crystal  case  theory  remark  infrared intensity (per cell, field normal to the surface) [km/mol]
α-cristobalite SiO2(101) slab bearing 4.9 single silanols (≡Si-OH) per square nanometer of surface  band of the O-C stretch of CH3 bonded to O (one mode per cell) at the reacting site after the step O-H* + SiMe3(OMe) → O-SiMe2(OMe)* + CH4, cell area 1.6 nm²  r2SCAN+rVV10  not checked against measurements; the product may have lower forms  61
β-Si3N4(0001) with 6.0 NH2 and 6.0 NH per nm²  band of the bend of NH bonded to two Si (2 modes per cell) at the reacting site before the step N-H* + B2H6 → N-B2H5* + H2, 1.5 nm² cell  rev-vdW-DF2  not checked against measurements  18
H–Si(100)(2×1) with one Si–H bond per dimer atom  band of the rock of CH3 bonded to Si (mixed with the antisymmetric Si-C stretch of CH3 bonded to Si; the 3rd highest in wavenumber of 3 such; 2 modes per cell) at the reacting site after the step Si-H* + SiMe3Cl → Si-SiMe3* + HCl, cell area 1.2 nm²  DFT-PBEsol  not checked against measurements; the product may have lower forms  0.1